First-principles data

Q: What does GGA-PBEsol give for a (010) thin film of Au₃In₂Sn (about 8 Å thick (on the ordered crystal's own axes), with Sb for the outermost In)?
A: The mean NN distance is 2.744 Å, the thickness excluding van der Waals radii is 6.391 Å and the dNN between a substituted site and the rest of the film is 2.723 Å.

Task: estimate the r²SCAN result for a (110) slab of Pt₄Cu (I4/m) (12.9 Å film).
Answer: mean NN distance 2.645 Å, slab thickness between the outermost nuclei 11.70 Å and shortest interatomic distance 2.582 Å

Q: What does r²SCAN give for the (111) surface of Ni6BSn2 (Fm-3m) (13.0 Å film)?
A: The mean NN distance is 2.089 Å, the slab thickness between the outermost nuclei is 11.40 Å and the shortest interatomic distance is 1.902 Å.

Q: What does r²SCAN give for a (110) slab of Al₂SiSe (I4̄2d) (8.0 Å film)?
A: The mean NN distance is 2.418 Å, the slab thickness between the outermost nuclei is 6.821 Å and the shortest interatomic distance is 2.389 Å.

Task: estimate the r²SCAN result for the (111) surface of alpha′-Ag3In (Pm-3m) (7.2 Å film).
Answer: mean NN distance 2.939 Å, slab thickness between the outermost nuclei 5.231 Å and shortest interatomic distance 2.930 Å

Q: What does r²SCAN give for a (100) slab of CoAu₂Zn₅ (I4/mmm) (5.9 Å film)?
A: The mean NN distance is 2.533 Å, the slab thickness between the outermost nuclei is 4.514 Å and the shortest interatomic distance is 2.382 Å.

Q: What does GGA-PBEsol give for the (001) surface of LiGdO2 (Pnma) (7.9 Å film)?
A: The mean NN distance is 2.039 Å, the slab thickness between the outermost nuclei is 6.261 Å and the shortest interatomic distance is 1.837 Å.

Task: estimate the r²SCAN result for the (100) surface of SrPtGa3 (Cmcm) (6.3 Å film).
Answer: mean NN distance 2.632 Å, slab thickness between the outermost nuclei 6.420 Å and shortest interatomic distance 2.457 Å

Task: estimate the r²SCAN result for a (101) slab of Pt₄AgCu₅ (P4/mmm) (5.4 Å film).
Answer: mean NN distance 2.553 Å, slab thickness between the outermost nuclei 5.025 Å and shortest interatomic distance 2.466 Å

Q: What does r²SCAN give for a (001) slab of MoRh₂ (Pnma) (12.3 Å film)?
A: The mean NN distance is 2.593 Å, the slab thickness between the outermost nuclei is 11.06 Å and the shortest interatomic distance is 2.534 Å.

Q: What does HSE give for a (001) slab of LiGaSi₂O₆ clinopyroxene (C2/c) (5.0 Å film)?
A: The mean NN distance is 1.663 Å, the slab thickness between the outermost nuclei is 5.146 Å and the shortest interatomic distance is 1.563 Å.

Q: What does r²SCAN+D3(BJ) give for a 2D form of Sc₂Bi₂Sb₂Te₉ (Cm) (1 layer)?
A: The mean NN distance is 2.935 Å, the thickness excluding van der Waals radii is 7.617 Å, the a is 4.225 Å and the b-axis lattice constant is 22.21 Å.

Task: estimate the r²SCAN result for the (110) surface of Sr4Mg3Zn2 (C2/m) (8.5 Å film).
Answer: mean NN distance 3.015 Å, slab thickness between the outermost nuclei 7.772 Å and shortest interatomic distance 2.740 Å

Task: estimate the HSE result for a (112̄0) slab of CsScCdCl₆ (P312) (10.0 Å film).
Answer: mean NN distance 2.546 Å, slab thickness between the outermost nuclei 9.776 Å and shortest interatomic distance 2.306 Å

Task: estimate the r²SCAN result for a (100) slab of YNbN₂ (Pnma) (5.6 Å film).
Answer: mean NN distance 2.008 Å, slab thickness between the outermost nuclei 4.341 Å and shortest interatomic distance 1.828 Å

Q: What does HSE give for a (010) slab of MgBi₂O₄ (C2/m) (8.4 Å film)?
A: The mean NN distance is 2.008 Å, the slab thickness between the outermost nuclei is 6.670 Å and the shortest interatomic distance is 1.917 Å.